Simulation summary

B2GP-PLYP-D3(BJ)//ωB97X-D3(BJ) gives the gas-phase ion-pair formation e⁻ + Ta(O)Me2 → TaMe2⁺ + O⁻ + e⁻ (remark: not checked against measurements) a 0 K thermochemical limit for the reaction of 13.61 eV.
rev-vdW-DF2 gives the elementary step H2* → 2H* on Ir(111) in the presence of 3.1 acac* per nm² (1.61 nm² cell, acac: acetylacetonate) (remark: not checked against measurements; an adsorbed state may be short-lived; only a state on top of the layer, and a chemisorbed one may have been missed; it may split as it lands; the layer rearranges into a lower form than its reference; the layer has a lower arrangement that the search missed; the search may have missed a lower arrangement of the layer) a reaction energy at infinite separation of the adsorbed species of -0.63 eV.